Calculations on Au1 Bi1 Pd4 [C2/m, no. 12] with r2SCAN yield a bulk modulus of 149 GPa. Calculations on wadeite-type Rb2TiSi3O9 with r2SCAN yield a bulk modulus of 80 GPa.